NiCo$_{2}$Ga$_{3}$ in P4/mmm
functional: DFT-r2SCAN
electronic density of states near the Fermi level (within about 0.2 eV): 0.446 states/eV per atom
modulus of rigidity (Hill average): 70.83 GPa
modulus of elasticity (Hill average): 189.2 GPa
C$_{11}$: 282.3 GPa
C$_{12}$: 126.2 GPa
C$_{13}$: 176.5 GPa

La$_{3}$AuGa$_{2}$ in P4/mmm
functional: DFT-r2SCAN
enthalpy of formation: -0.69 eV per atom